At the r²SCAN level, cubic BRu₆W₂ (No. 225) shows a free-carrier plasma frequency of 5.16 eV, an RMS Fermi velocity of 5.98 ×10⁵ m/s and a product of resistivity and mean free path of 11.8 ×10⁻¹⁶ Ω m². According to r²SCAN, cubic AgAuCaSn (No. 216) has a free-carrier plasma frequency of 5.69 eV, an RMS Fermi velocity of 10.1 ×10⁵ m/s and a product of resistivity and mean free path of 15.8 ×10⁻¹⁶ Ω m². At the r²SCAN level, CoRuGaGe (F-43m) shows a free-carrier plasma frequency of 4.78 eV, an RMS Fermi velocity of 6.03 ×10⁵ m/s and a product of resistivity and mean free path of 15.1 ×10⁻¹⁶ Ω m². At the r²SCAN level, YCu2P2 (P-3m1) shows a free-carrier plasma frequency of 4.77 eV, an RMS Fermi velocity of 5.68 ×10⁵ m/s, a product of resistivity and mean free path of 12.8 ×10⁻¹⁶ Ω m², a lowest plasma frequency ωp of 4.61 eV, a maximum plasma frequency of 4.85 eV and a ρλ product along the best axis of 12.6 ×10⁻¹⁶ Ω m².